## interphase-boundary diffusion of Ta along coincidence-matched Cu(111)/β-Si₃N₄(0001), matched at 9:1 surface cells, rotated by 0°, Si3N4 strained by -0.3% and -0.3%
PBEsol results
remark: the same calculation in r2SCAN missed its lab check; an idealized interface
energy of the substitutional Ta above the most stable state of Ta there: 0.07 eV
energy of the pair of substitutional Ta and a vacancy on Cu sites above the most stable state of Ta there: 0.00 eV
energy of the Ta interstitial or interstitialcy above the most stable state of Ta there: 0.47 eV